Calculated properties

We ran rSCAN on BiGa (F$\bar{4}$3m, #216) (same cell size and shape as GaSb) (remark: doubtful) and found that its density of states within about 0.2 eV of the Fermi energy is 0.026 states/eV per atom.